First-principles data

Formula & System & Method & Remark & Reaction energy (final less initial state) [eV] \\
\hline
defect-free Hf-O bonding site near the interface of an a-HfO2 film on a-SiO2 (model 2) & 0.9 Å into the amorphous HfO2 from interface 1, total charge 0, reaction: Hf-O + H2O → Hf-OH + H-O & HISS & one path at one site in one model; the bonds that change differ from those named; an end point may not be fully relaxed; not checked against measurements & -0.21 \\